Calculated properties

crystal  case  functional  shortest bond distance around Y at the energetically preferred domain-wall site [angstrom]  Bader partial charge of the yttrium atom at its most favorable site at the domain wall [e]  shortest bond length of Y in the energetically favoured domain [angstrom]  Y Bader charge in the more stable domain [e]
head-to-tail 90° (011) domain wall in Pca2_1 HfO2 containing the Y_Hf–V_O defect complex  a twin that exchanges b and c, by the operation (a,c,b), charge +1, defect at (0.5, 0, 0.5) and (0.25, -0.25, 0.75) of the non-polar parent's cell, 3-fold O site, one defect per 74 Å² of wall  r²SCAN+rVV10  2.17  2.24  2.12  2.22